Computed values

## bixbyite indium oxide [Ia-3], titanium dopant on an indium site neighboring an oxygen self-interstitial, charge state -1, C1 symmetry
RPBE at r2SCAN's lattice results
O-Ti bond distance at the defect site: 1.804 Å